1. Zn interstitial near the amorphous HfO2/amorphous In3GaZn2O8 interface, 3.9 Å into the amorphous HfO2 from interface 2, bonded to 5 O at charge +2: HSE06 hybrid DFT (remark: one site in one model; shallow levels aren't counted) equilibrium charge state over the entire bandgap of amorphous In3GaZn2O8 2 e